Computed values

GaRuCl5 [C2/c] was studied in hybrid DFT (HSE06), where its computed minimum direct energy gap equals 2.41 eV. Within HSE06+D3, defect chalcopyrite Al2Te4Zn is found to have a computed minimum direct energy gap of 2.55 eV, a ρ of 5.15 g cm⁻³ and an E_hull (compound itself excluded from the hull) of -31 meV/atom. In experiments on it, the density is 4.95 g/cm³ (defect chalcopyrite, structure uncertain). Within hybrid DFT (HSE06), monoclinic BaI2OSn [C2/m, #12] is found to have a computed minimum direct energy gap of 2.93 eV. BaLa2ZnO5 [I4/mcm] was studied in hybrid DFT (HSE06), where its computed minimum direct energy gap equals 4.93 eV. Within hybrid DFT (HSE06), hexagonal BiCuSeTe [P63mc, #186] is found to have a computed minimum direct energy gap of 0.64 eV. Within hybrid DFT (HSE06), monoclinic AlLi3S4Sr [P21/m, #11] is found to have a computed minimum direct energy gap of 4.35 eV. Within r²SCAN+rVV10, orthorhombic BaBr4Zn [Pbcn, #60] is found to have a computed minimum direct energy gap of 4.38 eV. tetragonal Ag2LiO4P [I-4, #82] was studied in hybrid DFT (HSE06), where its computed minimum direct energy gap equals 3.43 eV. monoclinic GeNO2Sc [C2/m, #12] was studied in hybrid DFT (HSE06), where its computed minimum direct energy gap equals 3.30 eV, its ρ equals 4.68 g cm⁻³ and its E_hull (compound itself excluded from the hull) equals 130 meV/atom. rhombohedral Cd2H16Li10Mg [R-3m, #166] was studied in hybrid DFT (HSE06), where its computed minimum direct energy gap equals 4.41 eV. Within DFT (r2SCAN), Ra2BaTiO5 [P4mm] is found to have a computed minimum direct energy gap of 2.12 eV. monoclinic Ag2O3Ti [C2/m, #12] was studied in hybrid DFT (HSE06), where its computed minimum direct energy gap equals 2.45 eV.